First-principles data

| Formula | Space group | Method | net spin moment [Bohr magnetons per atom] |
|---|---|---|---|
| MnSb2 | Pnnm | DFT (LDA) | 0.33 |